Simulation summary

[r2SCAN meta-GGA] GeLaPPd2 [I4mm]: absolute value of the nuclear quadrupole coupling constant of germanium = 30.1 MHz, max. NQR freq. (Ge) = 5.02 MHz, main component V_zz of the EFG tensor at P = 4.30 ×10²¹ V/m², asymmetry parameter of the electric field gradient at P = 0.00
[r2SCAN meta-GGA] Ga4IrPtY2 [Amm2]: Drude plasma energy ħΩ_p = 4.32 eV, Fermi velocity v_F (rms) = 5.28 ×10⁵ m/s, interconnect figure of merit ρλ = 14.9 ×10⁻¹⁶ Ω m², minimum unscreened plasma frequency = 3.61 eV, maximum plasma frequency = 5.13 eV, resistivity–mean free path product along the best axis = 10.8 ×10⁻¹⁶ Ω m²